Computed values

[PBEsol + Boltzmann transport with a constant relaxation time] Ir6Sn5B2 in P-62m, structure optimized with r2SCAN (remark: the same calculation in r2SCAN missed its lab check on Hall coefficients for a constant mean free path): ordinary Hall coefficient R0 at 295 K in a weak field parallel to a (negative for electron-like carriers) = 8.38 ×10⁻¹⁰ m³/C, low-field ordinary Hall coefficient RH at 295 K for B ∥ c = -0.356 ×10⁻¹⁰ m³/C, ordinary Hall coefficient R0 in the weak-field limit at 295 K, averaged over directions (negative for electron-like carriers) = 5.46 ×10⁻¹⁰ m³/C
[B2GP-PLYP-D3(BJ)//ωB97X-D3(BJ)] removal of one fluorine atom from an isolated TeO2F2 molecule to leave TeO2F (remark: not checked against measurements): energy required to break the bond at T = 0 K = 3.45 eV